Computed values

Q: What does r2SCAN+U give for TlCeMo2O8 (space group P-3m1, no. 164)?
A: The energy above hull (E_hull) is 44 meV/atom and the theoretical density is 4.47 g/cm^3.